aqueous cleavage of the Ge-O bond in Ge(GeH3)3-OGeH3 (cluster model of germanium's native oxide) by HCl, 3 more waters included explicitly, 1 mol dm⁻³ etchant with its components already associated, proceeds associatively by r2SCAN-D4/SMD//B3LYP-D4 (remark: this method missed its lab check; the change with temperature is unreliable; rough, as its top isn't a saddle) => log10 of the Eyring rate per bond in s⁻¹ (80 °C, 1 mol/L of preassociated etchant) 5.6
pristine Co(0001), Cl atom (bonded to 3 Co of the surface; one of 2 alike) of reacted GaCl3 (split into ClGa (on Co) and 2 × Cl (on Co)), surface coverage 1.19 nm⁻² by r2SCAN+rVV10 (remark: other products may be lower) => shortest bond length Cl-Co (to the surface) 2.32 Å, longest bond length Cl-Co (to the surface) 2.34 Å, height above the adsorbate-free surface's top heavy atom 1.9 Å
monolayer SnS2 on a polar monolayer of α-In2Se3-type Ga2S3, 1×1 on 1×1 cells, the polar layer strained to fit, the polar layer's dipole towards SnS2, which lies on its fourfold side by rev-vdW-DF2 (remark: not checked against measurements; this method probably binds layers somewhat too strongly) => interlayer binding energy 16.46 meV/Å²
amorphous ternary oxide containing indium and zinc in a mole ratio of 1 to 3, O atom (bonded to 4 Zn; to 3 Zn without the defect; 2.83 Å from the defect) at two interstitial H from a split H2 (charge 0; as one H on metal and a hydroxyl; the metals nearest to either H are Zn at 1.6 Å, Zn at 2.3 Å, Zn at 2.4 Å, Zn at 2.4 Å and Zn at 2.6 Å) by r2SCAN (remark: not checked against measurements; a learned potential made the glass; with the core hole its sign may differ) => initial-state O 1s binding-energy shift (relative to its element's mean in the defect-free film) -0.30 eV, initial-state O 1s binding-energy shift (relative to the same atom without the defect) -0.05 eV